Crystal & System & Theory & Remark & Core-level C 1s binding energy (from the vacuum level of the adsorbate-free surface, calibrated to one measured line) [eV] \\
\hline
SiO₂ (amorphous, dried, strained and exposed Si, free OH: 1.4/nm²) & C atom (bonded to H, 2 C and Hf; one of 8 alike) of intact adsorbed Hf(MeCp)2Me(OMe), coverage 0.69 per nm² & PBEsol ΔSCF on r²SCAN+rVV10 geometries & its lab check passed, but had no case like this; one small patch, and a learned potential made the glass; the surface is metastable, as it has a lower form & 289.79 \\